## antipolar orthorhombic (Pbca) HfO2 with Ho on 18.8% of the cation sites and compensating vacancies on 4.69% of the O sites, stress-free, one quasi-random Hf26Ho6O61 cell
HSE06 on r²SCAN+rVV10 geometries results
remark: not checked against measurements; the polar phase is strongly distorted; a more distorted form of the stress-free antipolar phase is lower; 4f levels left out
HOMO offset relative to the polar orthorhombic Pca2_1 phase, with levels aligned at the anions: -0.13 eV
conduction band minimum relative to that of the polar Pca21 phase (aligned at the anions): -0.10 eV